Relaxed structures from a DFT study of these cases:
- a Si dangling bond (backed by three N) with Sb in place of the Si near the interface of Si3N4 on the polar faces of GaN
- a Si dangling bond (backed by three N) near the interface of Si3N4 on the polar faces of GaN

They can include metastable forms and reference structures, such as a clean host or a free molecule. Learned potentials proposed many of the starting structures, and made any amorphous part.

A periodic cell (Ga75H20N146SbSi49, charge -2), relaxed in HSE06:
291
Lattice="11.4786 0 0 -0.4415 11.4701 0 -0.2932 -0.2245 23.9293" pbc="T T T"
H 7.319 10.236 0.017
N 10.16 1.213 0.429
N 0.066 6.616 0.582
N 9.201 4.397 0.724
N 3.856 2.7 0.809
N 0.777 3.555 0.827
N 6.129 4.972 0.842
N 2.184 8.841 0.84
N 10.551 9.615 0.808
N 4.319 11.066 0.753
N 1.694 0.415 0.874
N 7.002 1.966 0.887
N 3.074 5.763 0.911
N 5.278 8.066 0.917
N 8.311 7.331 0.966
N 7.429 10.385 1.011
Ga 8.757 2.48 1.233
Ga 0.406 1.668 1.328
Ga 9.24 10.954 1.305
Ga 6.536 0.248 1.407
Ga 3.398 0.888 1.409
Ga 5.683 3.158 1.419
Ga 2.598 4.053 1.442
Ga 10.976 4.863 1.419
Ga 4.766 6.255 1.442
Ga 1.801 7.018 1.38
Ga 10.153 7.819 1.353
Ga 0.849 10.161 1.377
Ga 7.854 5.532 1.492
Ga 3.931 9.335 1.485
Ga 7.01 8.606 1.567
N 0.361 1.73 3.327
N 8.814 2.494 3.279
N 10.981 4.819 3.349
N 10.113 7.83 3.325
N 9.228 10.927 3.302
N 6.541 0.174 3.391
N 3.487 0.935 3.386
N 5.653 3.249 3.391
N 2.579 3.984 3.402
N 7.885 5.534 3.414
N 4.823 6.309 3.414
N 1.703 7.079 3.37
N 3.918 9.353 3.414
N 0.823 10.105 3.364
N 7.012 8.599 3.475
Ga 7.022 1.978 3.927
Ga 1.693 0.44 3.955
Ga 10.102 1.225 3.984
Ga 3.904 2.715 4.022
Ga 0.813 3.493 3.987
Ga 9.225 4.25 3.984
Ga 6.107 5.014 4.029
Ga 3.031 5.787 3.976
Ga -0.043 6.588 4.017
Ga 8.36 7.322 4.024
Ga 2.132 8.852 4.019
Ga 10.537 9.636 3.967
Ga 7.463 10.419 3.999
Ga 4.354 11.149 4.041
Ga 5.236 8.077 4.061
N 1.694 0.446 5.945
N 7.013 1.974 5.921
N 0.816 3.497 5.949
N 9.223 4.263 5.94
N 3.026 5.79 5.949
N 10.533 9.636 5.934
N 10.1 1.211 5.955
N 3.904 2.729 5.978
N 6.119 5.021 5.972
N -0.06 6.571 5.967
N 8.348 7.334 5.967
N 5.231 8.087 5.998
N 2.136 8.865 5.971
N 7.459 10.404 5.958
N 4.347 11.15 5.993
Ga 6.564 0.2 6.589
Ga 3.449 0.952 6.614
Ga 0.387 1.718 6.611
Ga 8.766 2.478 6.576
Ga 5.678 3.227 6.583
Ga 2.582 4.01 6.595
Ga 10.988 4.775 6.585
Ga 7.889 5.54 6.561
Ga 4.787 6.288 6.597
Ga 1.72 7.074 6.589
Ga 10.11 7.869 6.597
Ga 7.008 8.617 6.575
Ga 3.899 9.364 6.608
Ga 0.813 10.143 6.608
Ga 9.22 10.9 6.604
N 8.76 2.486 8.532
N 5.667 3.227 8.537
N 10.998 4.779 8.536
N 7.881 5.555 8.498
N 4.789 6.278 8.544
N 1.723 7.08 8.531
N 10.113 7.896 8.546
N 6.996 8.621 8.519
N 3.893 9.35 8.547
N 6.549 0.187 8.554
N 3.447 0.957 8.571
N 0.391 1.717 8.585
N 2.581 4.008 8.554
N 0.817 10.138 8.58
N 9.214 10.898 8.565
Ga 9.21 4.291 9.119
Ga -0.049 6.591 9.128
Ga 8.336 7.346 9.11
Ga 5.232 8.073 9.136
Ga 10.088 1.217 9.187
Ga 6.992 1.972 9.182
Ga 3.899 2.741 9.218
Ga 0.838 3.501 9.235
Ga 6.129 5.006 9.155
Ga 3.015 5.789 9.199
Ga 2.135 8.853 9.219
Ga 7.443 10.392 9.188
Ga 4.32 11.133 9.175
Ga 1.706 0.43 9.275
Ga 10.548 9.673 9.282
N 9.205 4.334 11.038
N -0.055 6.626 11.041
N 8.344 7.371 11.019
N 10.061 1.231 11.124
N 6.988 1.96 11.145
N 6.141 4.974 11.104
N 3.005 5.791 11.142
N 5.238 8.037 11.067
N 4.277 11.084 11.107
N 1.71 0.413 11.244
N 3.894 2.75 11.171
N 0.831 3.515 11.224
N 2.144 8.831 11.173
N 7.422 10.391 11.156
N 10.551 9.737 11.308
Ga 10.97 4.859 11.642
Ga 6.469 0.159 11.719
Ga 8.773 2.556 11.682
Ga 7.875 5.617 11.704
Ga 4.797 6.241 11.709
Ga 10.094 7.885 11.716
Ga 6.992 8.575 11.692
Ga 0.352 1.699 11.84
Ga 5.663 3.21 11.787
Ga 1.676 7.047 11.811
Ga 3.93 9.274 11.754
Ga 3.477 0.951 11.863
Ga 2.599 4.043 11.936
Ga 9.122 10.993 11.873
Ga 0.926 10.098 12.021
H 3.661 1.086 13.436
H 0.225 1.502 13.382
N 6.096 0.041 13.547
N 8.95 2.941 13.521
N 10.822 5.187 13.564
N 8.102 5.765 13.606
N 5.003 6.085 13.6
N 10.001 7.802 13.599
N 6.973 8.247 13.564
N 1.4 7.136 13.717
N 4.055 8.676 13.734
N 2.916 4.276 13.813
N 9.025 -0.01 13.924
N 5.558 3.13 13.877
H -0.006 4.522 14.011
Si 9.179 4.563 14.043
N 1.549 9.82 13.965
H 6.522 3.397 14.103
Si 8.405 7.412 14.129
H 4.265 9.602 14.133
Si 5.493 7.593 14.196
Si -0.214 6.831 14.258
Si 4.518 4.643 14.369
H 0.45 2.636 14.497
Si 2.372 8.34 14.48
H 9.317 10.974 14.49
Si 5.616 1.347 14.622
Si 6.953 11.19 14.614
Si 8.846 1.721 14.702
N 0.545 3.387 15.178
N 7.274 1.382 15.276
Si 2.159 3.905 15.307
Si 0.901 10.609 15.277
N 1.537 0.815 15.533
N 9.24 4.325 15.693
N 10.68 10.668 15.691
N 8.476 7.897 15.804
N 4.658 0.465 15.904
N 10.1 1.833 15.883
N 3.368 2.749 15.864
N 5.7 7.642 15.903
N 6.556 10.164 15.879
N -0.39 6.8 15.988
N 4.649 4.843 16.084
N 2.786 8.035 16.149
Si 10.6 3.449 16.196
Si -0.094 0.825 16.289
Si 3.032 1.191 16.321
H 9.107 5.128 16.292
Si 7.051 8.61 16.428
N 1.88 5.227 16.451
Si 9.806 7.615 16.88
Si 4.364 7.912 16.891
N 1.289 10.045 16.91
Si 5.268 10.844 16.922
Si 4.545 3.345 17.007
H 6.471 2.108 17.123
Si 3.387 5.385 17.217
Si 0.399 5.738 17.196
Si -0.366 10.24 17.33
N 4.231 9.556 17.488
Si 2.501 9.15 17.603
N 5.685 2.34 17.73
N 10.976 4.193 17.654
Sb 7.351 5.679 17.942
N 10.299 8.945 17.933
N -0.162 0.381 18.007
N 2.633 1.387 17.968
N 9.309 6.45 17.98
N 6.836 0.044 18.149
N 3.999 6.698 18.076
N 7.161 8.765 18.126
N 3.534 4.022 18.228
H 2.12 0.64 18.409
N 0.448 6.744 18.615
Si 7.368 10.306 18.895
Si 2.759 2.752 19.017
Si 9.892 3.931 19.111
Si 5.952 1.181 19.169
N 9.508 2.246 19.185
N 2.076 8.825 19.313
Si 10.311 0.739 19.419
Si 10.336 6.479 19.355
N 8.286 4.609 19.495
N 8.978 10.7 19.487
H 8.543 2.242 19.556
Si 6.597 7.855 19.643
Si 10.085 9.312 19.641
Si 4.229 6.286 19.809
N 4.945 -0.184 19.907
Si 1.498 7.264 19.912
N 1.338 3.042 19.975
N 10.855 4.983 20.103
N 3.916 2.336 20.181
N 5.449 4.965 20.246
N 2.489 5.874 20.219
N 4.901 7.888 20.197
N 9.756 7.793 20.299
N 6.692 9.631 20.32
N 6.533 2.174 20.401
N 2.177 0.321 20.502
Si 1.079 4.668 20.576
N -0.019 9.888 20.571
Si 1.745 10.052 20.575
Si 5.26 3.234 20.749
Si 7.18 5.22 20.659
Si 3.833 0.734 20.764
Si 4.844 9.639 20.759
N 7.342 6.907 20.923
Si 1.157 1.601 21.043
N 11.005 0.962 21.135
H -0.381 10.695 21.093
H 0.114 8.249 21.524
N 0.655 7.386 21.561
H 7.602 1.03 21.695
Si 8.734 7.529 21.662
N 3.145 9.801 21.676
Si 7.304 10.159 21.887
N 8.341 0.388 22.048
N 7.355 4.501 22.279
N 0.782 4.835 22.312
N 4.699 3.512 22.426
N 8.429 9.007 22.44
N 5.559 10.104 22.379
N 4.078 0.876 22.461
Si 9.785 1.288 22.464
N 1.703 2.301 22.536
N 10.116 3.061 22.547
N 9.589 6.095 22.467
H 5.306 6.083 22.687
Si -0.14 6.243 22.656
Si 8.981 4.451 22.879
Si 4.065 10.766 22.903
Si 3.496 2.381 22.99
Si 0.398 3.352 23.023
Si 5.762 4.717 23.019
H 1.952 8.617 23.748
H 10.104 9.377 23.719
H 5.026 7.885 23.827
H 7.95 7.191 23.884

A periodic cell (Ga75H20N146SbSi49, charge +2), relaxed in HSE06:
291
Lattice="11.4786 0 0 -0.4415 11.4701 0 -0.2932 -0.2245 23.9293" pbc="T T T"
H 7.38 10.243 0.031
N 10.198 1.213 0.487
N 0.047 6.628 0.558
N 9.256 4.375 0.712
N 6.235 4.935 0.688
N 1.724 0.441 0.834
N 7.046 1.941 0.796
N 3.919 2.74 0.785
N 3.103 5.772 0.839
N 2.2 8.855 0.83
N 10.576 9.635 0.806
N 4.326 11.09 0.781
N 0.828 3.565 0.852
N 8.351 7.35 0.947
N 5.311 8.071 0.876
N 7.464 10.385 1.022
Ga 8.775 2.484 1.301
Ga 6.57 0.25 1.45
Ga 3.41 0.92 1.445
Ga 0.452 1.68 1.388
Ga 5.756 3.153 1.421
Ga 4.81 6.245 1.364
Ga 1.827 7.025 1.36
Ga 10.171 7.844 1.389
Ga 0.884 10.189 1.401
Ga 9.271 10.953 1.372
Ga 2.65 4.087 1.467
Ga 11.013 4.869 1.45
Ga 7.914 5.554 1.466
Ga 3.952 9.324 1.494
Ga 7.035 8.599 1.579
N 0.387 1.741 3.349
N 8.828 2.498 3.29
N 4.858 6.305 3.345
N 1.726 7.083 3.341
N 10.14 7.846 3.335
N 9.251 10.935 3.328
N 6.564 0.189 3.397
N 3.507 0.955 3.391
N 5.693 3.256 3.363
N 2.611 3.998 3.4
N 11.005 4.827 3.357
N 7.912 5.542 3.379
N 3.94 9.358 3.407
N 0.847 10.127 3.366
N 7.032 8.606 3.475
Ga 1.717 0.451 3.997
Ga 10.125 1.234 4.016
Ga 7.041 1.985 3.974
Ga 3.937 2.734 4.034
Ga 0.843 3.508 4.01
Ga 9.244 4.264 3.999
Ga 6.136 5.028 4.02
Ga 3.065 5.806 3.974
Ga -0.015 6.599 4.03
Ga 8.382 7.33 4.03
Ga 2.151 8.857 4.021
Ga 10.566 9.646 3.999
Ga 7.481 10.421 4.024
Ga 5.256 8.072 4.053
Ga 4.371 11.155 4.052
N 7.024 1.985 5.938
N 9.234 4.274 5.944
N 3.042 5.806 5.939
N 10.548 9.649 5.95
N 1.708 0.46 5.965
N 10.113 1.225 5.97
N 3.923 2.744 5.979
N 0.831 3.511 5.96
N 6.133 5.032 5.959
N -0.045 6.582 5.971
N 8.361 7.342 5.966
N 5.242 8.091 5.987
N 2.146 8.874 5.968
N 7.47 10.413 5.969
N 4.359 11.16 5.995
Ga 6.573 0.207 6.603
Ga 3.465 0.967 6.624
Ga 0.4 1.733 6.632
Ga 8.779 2.492 6.595
Ga 5.691 3.244 6.596
Ga 2.597 4.027 6.6
Ga 10.999 4.788 6.598
Ga 7.9 5.552 6.569
Ga 4.799 6.298 6.6
Ga 1.732 7.085 6.596
Ga 10.12 7.877 6.606
Ga 7.017 8.622 6.578
Ga 3.91 9.37 6.607
Ga 0.828 10.153 6.624
Ga 9.232 10.912 6.619
N 8.762 2.498 8.547
N 5.671 3.239 8.55
N 7.883 5.567 8.506
N 4.788 6.29 8.549
N 1.721 7.091 8.54
N 6.998 8.629 8.522
N 6.551 0.198 8.565
N 3.451 0.974 8.582
N 0.394 1.733 8.606
N 2.582 4.023 8.561
N 10.995 4.793 8.551
N 10.111 7.908 8.555
N 3.894 9.361 8.55
N 0.821 10.157 8.597
N 9.218 10.914 8.58
Ga 9.207 4.302 9.129
Ga -0.054 6.606 9.137
Ga 8.336 7.358 9.119
Ga 5.234 8.086 9.133
Ga 10.091 1.232 9.198
Ga 6.996 1.981 9.189
Ga 3.899 2.757 9.215
Ga 0.838 3.52 9.241
Ga 6.13 5.022 9.151
Ga 3.012 5.802 9.2
Ga 2.133 8.864 9.216
Ga 7.445 10.399 9.183
Ga 4.321 11.146 9.169
Ga 1.712 0.45 9.283
Ga 10.549 9.681 9.278
N 8.331 7.383 11.038
N 10.059 1.251 11.145
N 9.186 4.34 11.057
N 6.13 4.991 11.107
N -0.078 6.643 11.06
N 5.23 8.052 11.075
N 4.269 11.1 11.112
N 6.984 1.963 11.166
N 3.886 2.77 11.186
N 0.82 3.539 11.245
N 2.988 5.805 11.156
N 2.125 8.844 11.181
N 7.42 10.397 11.158
N 1.717 0.444 11.278
N 10.543 9.747 11.318
Ga 10.946 4.875 11.639
Ga 6.469 0.155 11.708
Ga 8.764 2.567 11.701
Ga 7.861 5.627 11.701
Ga 4.784 6.256 11.686
Ga 10.073 7.905 11.732
Ga 6.982 8.591 11.694
Ga 3.912 9.287 11.726
Ga 3.494 0.973 11.848
Ga 5.663 3.228 11.758
Ga 1.654 7.062 11.804
Ga 9.119 11.003 11.844
Ga 0.345 1.725 11.851
Ga 2.587 4.06 11.929
Ga 0.905 10.122 11.996
H 0.207 1.55 13.403
N 6.078 -0.018 13.544
H 3.833 1.166 13.465
N 8.915 2.953 13.565
N 10.764 5.204 13.577
N 8.045 5.77 13.624
N 4.97 6.1 13.594
N 9.951 7.821 13.638
N 6.939 8.278 13.59
N 1.356 7.145 13.732
N 4.004 8.689 13.729
N 8.99 0.006 13.95
N 5.547 3.139 13.895
N 2.926 4.239 13.851
H -0.043 4.549 13.992
N 1.499 9.855 13.972
H 6.518 3.381 14.116
Si 9.124 4.579 14.067
Si 8.352 7.408 14.137
H 4.227 9.626 14.096
Si -0.261 6.837 14.25
Si 5.442 7.617 14.165
Si 4.535 4.648 14.34
H 0.433 2.697 14.438
Si 2.315 8.378 14.449
Si 5.55 1.32 14.533
H 9.291 10.986 14.495
Si 6.926 11.171 14.617
Si 8.79 1.709 14.71
N 0.526 3.414 15.164
N 7.206 1.366 15.281
Si 2.137 3.919 15.315
Si 0.842 10.633 15.277
N 1.487 0.844 15.556
N 9.188 4.362 15.745
N 10.617 10.699 15.702
N 4.603 0.503 15.899
N 10.035 1.856 15.943
N 5.615 7.654 15.886
N 8.403 7.826 15.857
N 6.537 10.158 15.919
N -0.425 6.757 16.01
N 3.3 2.833 16.058
Si 10.574 3.467 16.146
N 4.718 4.867 16.093
N 2.706 8.081 16.138
Si -0.151 0.841 16.318
Si 2.986 1.211 16.323
H 9.125 5.187 16.325
Si 6.974 8.567 16.43
N 1.933 5.201 16.528
Si 4.286 8.015 16.826
Si 9.748 7.548 16.89
N 1.196 10.062 16.929
Si 5.217 10.866 16.875
H 6.433 2.023 17.033
Si 4.626 3.384 16.976
Si 3.467 5.475 17.151
Si 0.436 5.759 17.184
Si -0.463 10.217 17.316
N 4.155 9.62 17.488
N 11.06 4.132 17.623
Si 2.423 9.184 17.593
N 5.715 2.342 17.695
N 10.197 8.913 17.923
N 2.535 1.398 17.961
N 9.312 6.347 18.032
N 3.944 6.811 18.034
N 11.219 0.346 18.054
N 6.791 0.065 18.152
N 6.995 8.702 18.163
H 1.976 0.681 18.402
N 3.758 4.151 18.429
Sb 7.45 5.747 18.516
H 8.844 2.045 18.606
N 0.429 6.783 18.587
Si 7.29 10.296 18.881
Si 2.72 2.723 19.004
Si 5.802 1.171 19.096
Si 10.11 3.861 19.051
N 2.019 8.858 19.328
N 9.462 2.135 19.421
N 8.43 4.239 19.352
Si 10.396 6.454 19.354
Si 10.325 0.586 19.546
N 4.623 4.699 19.553
Si 10.015 9.239 19.633
N 8.897 10.615 19.555
Si 3.957 6.416 19.724
Si 6.41 8.068 19.76
N 4.916 -0.172 19.911
Si 1.368 7.345 19.947
N 3.96 2.18 20.027
N 1.373 3.072 20.012
N 10.906 4.955 20.082
N 2.351 5.964 20.235
N 6.445 2.337 20.274
N 7.304 6.758 20.349
N 9.745 7.718 20.289
N 4.769 7.903 20.264
N 6.573 9.701 20.327
N 2.111 0.328 20.505
Si 7.861 3.173 20.532
Si 5.014 3.324 20.618
Si 1.089 4.704 20.632
N -0.098 9.869 20.554
Si 1.655 10.069 20.577
Si 3.766 0.651 20.802
Si 4.717 9.707 20.812
Si 1.139 1.606 21.09
N 11.006 0.899 21.201
H -0.471 10.612 21.152
Si 8.58 7.294 21.477
N 0.56 7.417 21.583
H -0.009 8.259 21.576
N 3.084 9.91 21.671
Si 7.222 10.052 21.92
N 7.604 3.855 22.133
N 8.38 0.253 22.205
N 4.692 3.607 22.277
N 0.763 4.86 22.334
H 5.974 5.867 22.317
N 8.136 8.689 22.325
N 4.115 0.93 22.447
N 9.507 5.979 22.382
N 5.489 10.112 22.394
N 1.764 2.34 22.524
N 10.239 2.982 22.548
Si 9.851 1.203 22.603
H 7.632 0.734 22.724
Si -0.212 6.245 22.685
Si 9.098 4.315 22.886
Si 6.038 4.507 22.891
Si 3.521 2.418 23
Si 4.043 10.82 22.976
Si 0.467 3.364 23.071
H 1.956 8.638 23.74
H 10.207 9.396 23.719
H 5.072 7.939 23.791
H 8.007 7.29 23.869

A periodic cell (Ga75H20N146SbSi49), relaxed in HSE06:
291
Lattice="11.4786 0 0 -0.4415 11.4701 0 -0.2932 -0.2245 23.9293" pbc="T T T"
H 7.265 10.274 0.032
N 10.16 1.225 0.436
N 0.051 6.633 0.569
N 9.189 4.411 0.694
N 3.862 2.729 0.803
N 0.772 3.567 0.833
N 6.141 4.998 0.795
N 2.177 8.86 0.85
N 10.548 9.637 0.811
N 4.311 11.089 0.773
N 1.693 0.436 0.866
N 6.997 1.981 0.865
N 3.069 5.781 0.895
N 5.273 8.086 0.919
N 8.315 7.36 0.96
N 7.422 10.405 1.019
Ga 8.746 2.496 1.248
Ga 9.235 10.97 1.326
Ga 6.533 0.275 1.438
Ga 3.39 0.918 1.427
Ga 0.406 1.681 1.35
Ga 5.692 3.185 1.418
Ga 10.964 4.874 1.422
Ga 4.762 6.272 1.436
Ga 1.796 7.034 1.385
Ga 10.149 7.843 1.37
Ga 0.85 10.186 1.397
Ga 2.598 4.077 1.452
Ga 7.856 5.561 1.481
Ga 3.924 9.349 1.503
Ga 7.005 8.622 1.581
N 0.356 1.744 3.337
N 8.807 2.508 3.28
N 10.972 4.834 3.346
N 10.111 7.847 3.333
N 9.222 10.941 3.311
N 6.536 0.194 3.406
N 3.481 0.955 3.395
N 5.652 3.269 3.385
N 2.574 4 3.405
N 7.881 5.55 3.402
N 4.819 6.322 3.406
N 1.697 7.092 3.37
N 3.912 9.369 3.425
N 0.818 10.124 3.375
N 7.007 8.614 3.484
Ga 7.016 1.998 3.946
Ga 1.689 0.457 3.975
Ga 10.095 1.24 3.997
Ga 3.903 2.735 4.03
Ga 0.807 3.509 3.996
Ga 9.217 4.266 3.991
Ga 6.105 5.032 4.033
Ga 3.027 5.803 3.984
Ga -0.048 6.6 4.026
Ga 8.355 7.336 4.032
Ga 2.125 8.865 4.03
Ga 10.533 9.651 3.984
Ga 7.457 10.433 4.015
Ga 5.23 8.089 4.069
Ga 4.346 11.165 4.055
N 7.007 1.987 5.933
N 9.215 4.273 5.947
N 10.527 9.648 5.949
N 1.687 0.459 5.96
N 10.092 1.223 5.966
N 3.9 2.741 5.986
N 0.808 3.509 5.959
N 6.115 5.032 5.978
N 3.02 5.803 5.955
N -0.067 6.58 5.976
N 8.342 7.343 5.975
N 5.225 8.096 6.005
N 2.129 8.874 5.981
N 7.453 10.414 5.972
N 4.34 11.161 6.005
Ga 6.557 0.211 6.598
Ga 3.443 0.965 6.623
Ga 0.379 1.73 6.624
Ga 8.76 2.49 6.589
Ga 5.672 3.24 6.592
Ga 2.575 4.021 6.601
Ga 10.978 4.785 6.597
Ga 7.884 5.55 6.573
Ga 4.781 6.298 6.603
Ga 1.712 7.084 6.598
Ga 10.103 7.877 6.607
Ga 7.002 8.625 6.583
Ga 3.893 9.373 6.615
Ga 0.808 10.154 6.62
Ga 9.214 10.912 6.616
N 7.876 5.559 8.515
N 1.712 7.085 8.545
N 6.991 8.623 8.531
N 6.542 0.192 8.567
N 3.439 0.963 8.584
N 0.382 1.724 8.606
N 8.752 2.493 8.55
N 5.661 3.231 8.551
N 2.571 4.015 8.563
N 10.985 4.785 8.556
N 4.782 6.284 8.554
N 10.104 7.901 8.562
N 3.887 9.355 8.558
N 0.812 10.148 8.597
N 9.209 10.909 8.583
Ga 9.198 4.293 9.138
Ga -0.059 6.596 9.141
Ga 8.328 7.351 9.122
Ga 5.226 8.078 9.141
Ga 10.079 1.227 9.203
Ga 6.985 1.973 9.193
Ga 3.889 2.747 9.218
Ga 0.829 3.51 9.242
Ga 6.12 5.011 9.158
Ga 3.008 5.795 9.201
Ga 2.128 8.859 9.222
Ga 7.436 10.395 9.189
Ga 4.313 11.138 9.178
Ga 1.701 0.44 9.287
Ga 10.542 9.677 9.282
N 8.335 7.368 11.041
N 9.188 4.328 11.074
N 6.131 4.973 11.112
N -0.068 6.625 11.066
N 5.233 8.037 11.081
N 4.27 11.085 11.117
N 10.05 1.243 11.154
N 6.981 1.951 11.168
N 3.882 2.751 11.178
N 0.82 3.524 11.244
N 2.996 5.794 11.15
N 2.135 8.832 11.184
N 7.42 10.386 11.163
N 1.707 0.424 11.276
N 10.547 9.737 11.321
Ga 10.955 4.859 11.65
Ga 6.466 0.144 11.725
Ga 8.752 2.556 11.714
Ga 7.855 5.617 11.711
Ga 4.788 6.24 11.708
Ga 10.083 7.891 11.724
Ga 6.984 8.578 11.699
Ga 5.651 3.206 11.777
Ga 1.671 7.05 11.81
Ga 3.922 9.274 11.752
Ga 3.484 0.956 11.863
Ga 0.345 1.71 11.855
Ga 2.593 4.048 11.932
Ga 9.12 10.989 11.857
Ga 0.919 10.101 12.017
H 0.192 1.54 13.403
H 3.763 1.105 13.454
N 6.089 -0.031 13.557
N 8.892 2.943 13.595
N 10.784 5.178 13.603
N 8.072 5.762 13.637
N 5.004 6.072 13.604
N 9.986 7.8 13.624
N 6.964 8.257 13.586
N 1.392 7.129 13.729
N 4.044 8.661 13.75
N 2.924 4.263 13.818
N 5.554 3.1 13.869
N 9.011 -0.027 13.953
H -0.023 4.519 14.02
N 1.542 9.814 13.976
H 6.527 3.342 14.082
Si 9.141 4.559 14.059
Si 8.387 7.414 14.136
H 4.261 9.594 14.13
Si -0.217 6.832 14.249
Si 5.48 7.582 14.195
Si 4.537 4.618 14.361
H 0.432 2.657 14.489
Si 2.366 8.337 14.487
H 9.313 10.953 14.5
Si 5.568 1.296 14.585
Si 6.937 11.14 14.632
Si 8.813 1.667 14.716
N 0.54 3.392 15.192
N 7.236 1.341 15.283
Si 2.172 3.895 15.302
Si 0.888 10.613 15.273
N 1.508 0.82 15.535
N 10.665 10.666 15.702
N 9.263 4.476 15.794
N 8.461 7.847 15.843
N 4.637 0.436 15.912
N 10.059 1.853 15.921
N 3.362 2.726 15.863
N 5.685 7.605 15.909
N 6.569 10.123 15.926
H 9.713 5.382 15.994
N -0.392 6.765 15.998
N 4.705 4.801 16.086
Si 10.624 3.437 16.217
N 2.772 8.027 16.17
Si -0.117 0.825 16.299
Si 3.012 1.172 16.322
N 1.936 5.229 16.446
Si 7.021 8.552 16.463
Si 9.834 7.64 16.876
Si 4.353 7.906 16.892
N 1.292 10.052 16.911
Si 5.255 10.825 16.923
H 6.431 2.001 17.049
Si 4.548 3.302 16.995
Si 3.453 5.364 17.212
Si 0.48 5.743 17.201
Si -0.355 10.242 17.332
N 4.23 9.542 17.507
Sb 7.78 5.323 17.584
Si 2.498 9.154 17.607
N 5.72 2.321 17.709
N 11.037 4.187 17.662
N 10.317 8.935 17.932
N -0.16 0.366 18.018
N 2.618 1.378 17.967
N 9.354 6.454 17.989
N 4.062 6.68 18.084
N 6.836 0.017 18.15
N 3.549 4 18.218
N 7.095 8.663 18.187
H 2.12 0.629 18.422
N 0.501 6.742 18.615
Si 7.37 10.287 18.883
Si 2.75 2.745 19.008
Si 10.025 3.864 19.131
Si 5.962 1.177 19.164
N 9.57 2.209 19.192
N 8.329 4.48 19.332
N 2.087 8.832 19.326
Si 10.337 0.695 19.446
Si 10.415 6.471 19.363
H 8.599 2.233 19.541
N 8.978 10.662 19.477
Si 10.104 9.299 19.643
Si 4.231 6.276 19.81
Si 6.532 8.046 19.795
N 4.934 -0.173 19.909
Si 1.531 7.272 19.939
N 1.333 3.045 19.977
N 5.474 4.957 20.147
N 10.89 4.979 20.11
N 3.913 2.336 20.165
N 2.517 5.873 20.238
N 4.88 7.898 20.247
N 9.805 7.775 20.282
N 6.674 9.696 20.341
N 6.538 2.186 20.384
N 2.173 0.329 20.504
Si 7.189 5.127 20.528
Si 1.116 4.665 20.612
N 7.405 6.832 20.625
N -0.02 9.89 20.576
Si 1.738 10.067 20.583
Si 5.252 3.232 20.726
Si 3.825 0.75 20.772
Si 4.767 9.698 20.797
Si 1.156 1.603 21.06
H -0.384 10.696 21.104
N 11.012 0.935 21.156
H 0.134 8.25 21.523
N 0.668 7.383 21.559
Si 8.728 7.462 21.584
H 7.61 0.995 21.747
N 3.129 9.829 21.693
Si 7.28 10.152 21.929
N 8.359 0.351 22.069
N 7.378 4.5 22.177
N 0.782 4.843 22.326
N 4.695 3.553 22.384
N 9.58 6.079 22.415
N 8.325 8.89 22.387
N 5.533 10.122 22.39
N 4.085 0.905 22.461
Si 9.796 1.277 22.502
N 1.71 2.319 22.534
N 10.124 3.054 22.53
H 5.373 6.112 22.612
Si -0.143 6.251 22.669
Si 8.985 4.437 22.855
Si 4.053 10.803 22.944
Si 3.502 2.412 22.993
Si 0.4 3.356 23.038
Si 5.786 4.738 22.976
H 10.15 9.395 23.723
H 5.019 7.914 23.83
H 1.945 8.639 23.759
H 7.965 7.267 23.881
